W-Pt-Cu compound WPtCu (P4/nmm, No. 129) by MACE-MPA-0 (machine-learned potential) => second-order elastic constant C44 72.57 GPa, Poisson's ratio νH in the Hill approximation 0.333, vL (polycrystal) 4.228 km/s, S-wave velocity of the polycrystalline material 2.117 km/s, elastic-constant Debye temperature TD 288.6 K
NaAgCdSe2 (P3m1) by PET-OMAD-S (machine-learned potential) => second-order elastic constant C44 9.28 GPa, Poisson's ratio νH in the Hill approximation 0.333, vL (polycrystal) 3.023 km/s, S-wave velocity of the polycrystalline material 1.511 km/s, elastic-constant Debye temperature TD 176.3 K
HfSb2 (hafnium antimonide) (P4/nmm, No. 129) by GGA-PBEsol => second-order elastic constant C44 28.17 GPa, Poisson's ratio νH in the Hill approximation 0.315, vL (polycrystal) 3.895 km/s, S-wave velocity of the polycrystalline material 2.026 km/s, elastic-constant Debye temperature TD 235.6 K
HfZrCSe (P-6m2, No. 187) by PET-OMAD-S (machine-learned potential) => second-order elastic constant C44 131.4 GPa, maximum zone-centre vibrational frequency of the computational cell 567.8 cm^-1, Poisson's ratio νH in the Hill approximation 0.222, vL (polycrystal) 5.584 km/s, S-wave velocity of the polycrystalline material 3.337 km/s, elastic-constant Debye temperature TD 439.0 K
Ta-Pd-Ni compound TaPd2Ni (I4/mmm, No. 139) by EAM (force field) (remark: doubtful: it relaxed to a cell whose proportions differ from the given one's by over 8%) => second-order elastic constant C44 58.45 GPa, maximum zone-centre vibrational frequency of the computational cell 220.8 cm^-1, Poisson's ratio νH in the Hill approximation 0.420
MgYCuAsP (P3m1, No. 156), superlattice, 1/1 stacking by GGA-PBEsol => second-order elastic constant C44 47.05 GPa, maximum zone-centre vibrational frequency of the computational cell 342.6 cm^-1, Poisson's ratio νH in the Hill approximation 0.259, vL (polycrystal) 5.537 km/s, S-wave velocity of the polycrystalline material 3.159 km/s, elastic-constant Debye temperature TD 390.4 K
Mn-Co-Fe-Al compound MnCoFe2Al8 (P4/mmm, No. 123), superlattice, 1/1 stacking by r2SCAN meta-GGA (remark: doubtful) => second-order elastic constant C44 171.2 GPa, Poisson's ratio νH in the Hill approximation 0.222, vL (polycrystal) 6.022 km/s, S-wave velocity of the polycrystalline material 3.601 km/s, elastic-constant Debye temperature TD 506.2 K
Au-Ni-Ga compound Au2NiGa (I4/mmm, No. 139) by SevenNet-l3i5 (machine-learned potential) (remark: doubtful: it relaxed to a cell whose proportions differ from the given one's by over 8%) => second-order elastic constant C44 29.66 GPa, maximum zone-centre vibrational frequency of the computational cell 179.4 cm^-1, Poisson's ratio νH in the Hill approximation 0.446, vL (polycrystal) 3.343 km/s, S-wave velocity of the polycrystalline material 1.045 km/s, elastic-constant Debye temperature TD 141.2 K
AgGaSeS (P-4m2, No. 115), superlattice, 2/2 stacking by SevenNet-0+D3(BJ) (machine-learned potential) => second-order elastic constant C44 14.83 GPa, Poisson's ratio νH in the Hill approximation 0.387, vL (polycrystal) 3.876 km/s, S-wave velocity of the polycrystalline material 1.664 km/s, elastic-constant Debye temperature TD 197.5 K
wurtzite GeC by GGA-PBEsol => second-order elastic constant C44 127.4 GPa, Poisson's ratio νH in the Hill approximation 0.175, empirical Vickers hardness estimate 23.28 GPa, vL (polycrystal) 8.128 km/s, S-wave velocity of the polycrystalline material 5.103 km/s, elastic-constant Debye temperature TD 733.4 K
Ca-Cd-Pb compound Ca4CdPb2 (R-3m, No. 166) by MACE-MPA-0 (machine-learned potential) => second-order elastic constant C44 18.13 GPa, maximum zone-centre vibrational frequency of the computational cell 155.2 cm^-1, Poisson's ratio νH in the Hill approximation 0.225, vL (polycrystal) 3.257 km/s, S-wave velocity of the polycrystalline material 1.940 km/s, elastic-constant Debye temperature TD 200.4 K
SrZrAs2 (strontium zirconium arsenide) (P6_3/mmc, No. 194) by SevenNet-0 (machine-learned potential) => second-order elastic constant C44 33.03 GPa, maximum zone-centre vibrational frequency of the computational cell 202.8 cm^-1, Poisson's ratio νH in the Hill approximation 0.313, vL (polycrystal) 4.133 km/s, S-wave velocity of the polycrystalline material 2.158 km/s, elastic-constant Debye temperature TD 244.8 K
Sr6Sn2O (strontium tin oxide) (P-3m1, No. 164) by MACE-MPA-0 (machine-learned potential) => second-order elastic constant C44 13.06 GPa, maximum zone-centre vibrational frequency of the computational cell 215.2 cm^-1, Poisson's ratio νH in the Hill approximation 0.235, vL (polycrystal) 3.469 km/s, S-wave velocity of the polycrystalline material 2.041 km/s, elastic-constant Debye temperature TD 212.8 K
Hf4CN2 (I-4m2, No. 119) by PET-MAD-S 1.6 (machine-learned potential) => second-order elastic constant C44 132.4 GPa, Poisson's ratio νH in the Hill approximation 0.195, vL (polycrystal) 5.409 km/s, S-wave velocity of the polycrystalline material 3.330 km/s, elastic-constant Debye temperature TD 459.3 K
ZrSnS4 (zirconium tin sulfide) (I-4, No. 82) by GGA-PBEsol => second-order elastic constant C44 9.14 GPa, maximum zone-centre vibrational frequency of the computational cell 368.1 cm^-1, Poisson's ratio νH in the Hill approximation 0.268, vL (polycrystal) 2.325 km/s, S-wave velocity of the polycrystalline material 1.309 km/s, elastic-constant Debye temperature TD 143.0 K
CoIr2Si2 (cobalt iridium silicide) (P-3m1, No. 164) by MACE-MPA-0 (machine-learned potential) => second-order elastic constant C44 87.64 GPa, maximum zone-centre vibrational frequency of the computational cell 355.4 cm^-1, Poisson's ratio νH in the Hill approximation 0.313, vL (polycrystal) 5.196 km/s, S-wave velocity of the polycrystalline material 2.713 km/s, elastic-constant Debye temperature TD 378.9 K
Fe-Pt-Co compound Fe2Pt3Co (P4/mmm, No. 123) by EAM (force field) => second-order elastic constant C44 91.27 GPa, maximum zone-centre vibrational frequency of the computational cell 239.2 cm^-1, Poisson's ratio νH in the Hill approximation 0.375, vL (polycrystal) 4.291 km/s, S-wave velocity of the polycrystalline material 1.921 km/s, elastic-constant Debye temperature TD 275.5 K
MoPdCo2Ge2 (P4mm) by PET-OMat-S (machine-learned potential) => second-order elastic constant C44 46.24 GPa, maximum zone-centre vibrational frequency of the computational cell 294.4 cm^-1, Poisson's ratio νH in the Hill approximation 0.350, vL (polycrystal) 5.183 km/s, S-wave velocity of the polycrystalline material 2.487 km/s, elastic-constant Debye temperature TD 346.7 K
Ni2Zn2Ge (nickel zinc germanide) (P-3m1, No. 164) by MACE-MPA-0 (machine-learned potential) => second-order elastic constant C44 51.67 GPa, Poisson's ratio νH in the Hill approximation 0.313, vL (polycrystal) 4.980 km/s, S-wave velocity of the polycrystalline material 2.598 km/s, elastic-constant Debye temperature TD 358.6 K
Mg-Ta-Pt compound MgTaPt2 (P4/mmm, No. 123) by MACE-MPA-0 (machine-learned potential) => second-order elastic constant C44 100.5 GPa, Poisson's ratio νH in the Hill approximation 0.290, vL (polycrystal) 4.042 km/s, S-wave velocity of the polycrystalline material 2.196 km/s, elastic-constant Debye temperature TD 288.6 K
CaPdAlSi (calcium palladium aluminum silicide) (R3m, No. 160) by PET-OMat-S (machine-learned potential) => second-order elastic constant C44 26.49 GPa, maximum zone-centre vibrational frequency of the computational cell 336.6 cm^-1, Poisson's ratio νH in the Hill approximation 0.289, vL (polycrystal) 5.266 km/s, S-wave velocity of the polycrystalline material 2.869 km/s, elastic-constant Debye temperature TD 347.0 K
Nb2PB (P6_3/mmc, No. 194) by PET-OMat-S (machine-learned potential) => second-order elastic constant C44 184.6 GPa, maximum zone-centre vibrational frequency of the computational cell 606.0 cm^-1, Poisson's ratio νH in the Hill approximation 0.213, vL (polycrystal) 7.563 km/s, S-wave velocity of the polycrystalline material 4.564 km/s, elastic-constant Debye temperature TD 618.7 K
Ta-W-Al compound Ta2WAl (P4/mmm, No. 123) by PET-OMat-S (machine-learned potential) => second-order elastic constant C44 89.88 GPa, Poisson's ratio νH in the Hill approximation 0.332, vL (polycrystal) 4.590 km/s, S-wave velocity of the polycrystalline material 2.305 km/s, elastic-constant Debye temperature TD 299.3 K
SnS2 (tin sulfide) (I-42d, No. 122) by GGA-PBEsol => second-order elastic constant C44 15.06 GPa, Poisson's ratio νH in the Hill approximation 0.254, vL (polycrystal) 2.443 km/s, S-wave velocity of the polycrystalline material 1.402 km/s, elastic-constant Debye temperature TD 153.6 K